DFT results

According to r2SCAN, tetragonal La3Rh4Ge16 (I4/mmm) has a net spin moment of 0.0 Bohr magnetons per atom.

At the r2SCAN level, Ti2GeC MAX phase (P63/mmc) shows a crystal density of 5.63 g/cm³, a decomposition energy (negative if stable) of -3 meV per atom, a cohesive energy per atom of 6.10 eV atom⁻¹ and a density of states at the Fermi energy of 0.43 per eV per atom. Experiment gives it a density of 5.68 g/cm³ (theoretical density from lattice parameters).

According to r2SCAN+rVV10, tetragonal LuAu4 (I4/m) (treated as non-magnetic) has a heat of formation of -0.6 eV atom⁻¹.

At the r2SCAN+rVV10 level, orthorhombic K3MoOHS4 (Pmn21) shows a net spin moment of 0.0 Bohr magnetons per atom.